Computed values

[TM] Ag5SnSe6 (C2/m), neutral Se-on-Ag antisite (site 3 of 3), 36-atom cell: DOS within ~0.4 eV of EF = 0.403 states/eV per atom
[r2SCAN-L] tetragonal InCa₄Sb (P4/mmm, no. 123), substitutional P impurity at the Sb site, 1 out of 4: DOS within ~0.4 eV of EF = 0.392 states/eV per atom
[DFT-r2SCAN] hexagonal MoNb₃N₄ (P6̄m2, no. 187), substitutional C impurity at the N site (next to 6 Nb), 1 out of 16: DOS within ~0.4 eV of EF = 0.318 states/eV per atom
[DFT-PBEsol] NbMo11Al4 (Amm2), neutral Nb-on-Mo antisite (site 1 of 6), 32-atom cell: DOS within ~0.4 eV of EF = 0.413 states/eV per atom
[DFT-PBEsol] Zr4NbC5 (R-3m): DOS within ~0.4 eV of EF = 0.234 states/eV per atom, shear modulus (VRH average) = 182.6 GPa, VRH Young's modulus = 441.3 GPa, C11 = 488.2 GPa, C12 = 126.5 GPa, C13 = 142.4 GPa
[WC] trigonal SrBa₃Si₈ (P3̄m1, no. 164): DOS within ~0.4 eV of EF = 0.297 states/eV per atom
[DFT-r2SCAN] orthorhombic Ni₂CoRu₃Fe (Amm2, no. 38) (remark: doubtful): DOS within ~0.4 eV of EF = 1.140 states/eV per atom, spin polarization near the Fermi level = 7.27 %, largest single-site spin moment (m_max) = 2.996 μB
[DFT (LDA)] orthorhombic Pd₂NbTiSi₂ (Pmn2₁, no. 31), substitutional As impurity at the Si site (next to 2 Nb, 4 Pd and 3 Ti), As doping level: 12.5% (remark: doubtful: the average over energy may be far from the value at the Fermi level itself, and can even change the other way): DOS within ~0.4 eV of EF = 0.600 states/eV per atom
[AM05] hexagonal Pd₂Co₃ (P6₃/mmc, no. 194), substitutional In impurity at the Pd site, In doping level: 25%: DOS within ~0.4 eV of EF = 1.048 states/eV per atom, spin polarization near the Fermi level = -65.09 %, total spin moment per cell = 11.19 μB, largest single-site spin moment (m_max) = 1.903 μB
[DFT-r2SCAN] monoclinic In₆P₂As₃Sb (P2/m, no. 10): DOS within ~0.4 eV of EF = 0.437 states/eV per atom
[WC] orthorhombic Al₂Au₃Ag (Amm2, no. 38): DOS within ~0.4 eV of EF = 0.229 states/eV per atom
[DFT-PBEsol] monoclinic AlCu₂S₃ (Cm, no. 8): DOS within ~0.4 eV of EF = 0.508 states/eV per atom
[DFT-HSE06] L12 Pt₃Cr, substitutional Zr impurity at the Pt site, 1 out of 24: DOS within ~0.4 eV of EF = 0.560 states/eV per atom, spin polarization near the Fermi level = 20.04 %, largest single-site spin moment (m_max) = 3.470 μB
[DFT-HSE06] cubic AlRu₂Nb (Fm3̄m, no. 225), substitutional Li impurity at the Nb site, 1 out of 8: DOS within ~0.4 eV of EF = 0.303 states/eV per atom
[DFT-PBEsol] trigonal Zn₂Cu₂Mg₃P₄ (P3̄m1, no. 164): DOS within ~0.4 eV of EF = 0.076 states/eV per atom
[DFT-PBEsol] tetragonal AlTa₄Si (P4/mcc, no. 124), neutral Si vacancy, calculated in a cell of 24 atoms: DOS within ~0.4 eV of EF = 0.632 states/eV per atom
[r2SCAN+SOC] LaPtAl (Pnma): DOS within ~0.4 eV of EF = 0.494 states/eV per atom
[DFT-HSE06] trigonal SnGeSi₄ (P3m1, no. 156), neutral Si-on-Sn antisite (next to 3 Ge and 1 Si), calculated in a cell of 36 atoms: DOS within ~0.4 eV of EF = 0.016 states/eV per atom
[mBEEF] MAX-phase GaTi₂C, substitutional Cu impurity at the Ga site, Cu doping level: 12.5%: DOS within ~0.4 eV of EF = 0.457 states/eV per atom
[DFT (LDA)] ZrPdSb (Pnma), neutral Pd-on-Zr antisite, 24-atom cell: DOS within ~0.4 eV of EF = 0.487 states/eV per atom
[DFT-HSE06] Ti2Ta4Nb (P-1): DOS within ~0.4 eV of EF = 1.024 states/eV per atom
[HSE12s] triclinic In₆Au₅Sb₄ (P1, no. 1), neutral In-on-Au antisite (site 4 of 5), calculated in a cell of 30 atoms: DOS within ~0.4 eV of EF = 0.319 states/eV per atom
[DFT-HSE06] rhombohedral CuAuRh₂Mg₄ (R3̄m, no. 166), substitutional Cd impurity at the Mg site (14-fold site), 1 out of 16: DOS within ~0.4 eV of EF = 0.316 states/eV per atom
[DFT-PBEsol] monoclinic Ni₄Pt₃Co₂Fe₃ (Pm, no. 6), neutral Fe-on-Co antisite (next to 4 Fe, 5 Ni and 3 Pt), calculated in a cell of 24 atoms: DOS within ~0.4 eV of EF = 0.861 states/eV per atom, spin polarization near the Fermi level = -43.65 %, total spin moment per cell = 31.92 μB, largest single-site spin moment (m_max) = 2.915 μB
[DFT-r2SCAN] monoclinic Mn₃As (P2₁/m, no. 11), substitutional Pb impurity at the As site, 1 out of 8 (remark: doubtful: the cells may be in different spin or electronic states, so their differences needn't come from the stated change): DOS within ~0.4 eV of EF = 0.560 states/eV per atom, spin polarization near the Fermi level = -45.05 %, total spin moment per cell = 26.69 μB
[AM05] monoclinic Sc₂YCaSe₄ (P2/m, no. 10), neutral Y self-interstitial, calculated in a cell of 32 atoms: DOS within ~0.4 eV of EF = 0.549 states/eV per atom
[DFT-PBEsol] monoclinic Ni₁₁YSi (C2/m, no. 12), neutral N at an interstitial site, calculated in a cell of 26 atoms: DOS within ~0.4 eV of EF = 1.417 states/eV per atom, spin polarization near the Fermi level = -10.77 %, largest single-site spin moment (m_max) = 0.168 μB
[DFT-PBEsol] hexagonal NiZr₂AsP (P6₃/mmc, no. 194), neutral Ni-on-Zr antisite, calculated in a cell of 30 atoms: DOS within ~0.4 eV of EF = 0.389 states/eV per atom
[r2SCAN+rVV10] L10 FeNi (P4/mmm, no. 123), substitutional Ag impurity at the Fe site, 1 out of 16: DOS within ~0.4 eV of EF = 0.630 states/eV per atom, spin polarization near the Fermi level = -58.42 %, total spin moment per cell = 54.02 μB, largest single-site spin moment (m_max) = 3.041 μB
[PBEsol+D3(BJ)] cubic GaSr₃O (Pm3̄m, no. 221), neutral N at an interstitial site, calculated in a cell of 40 atoms: DOS within ~0.4 eV of EF = 0.635 states/eV per atom
[WC] orthorhombic Cu₂Ag₂Co (Fmmm, no. 69): DOS within ~0.4 eV of EF = 0.692 states/eV per atom, spin polarization near the Fermi level = -57.85 %, largest single-site spin moment (m_max) = 1.490 μB
[DFT-PBEsol] monoclinic Al₂In₂N₃Sb (Pm, no. 6), substitutional Si impurity at the N site (site 3 of 6), 1 out of 12: DOS within ~0.4 eV of EF = 0.134 states/eV per atom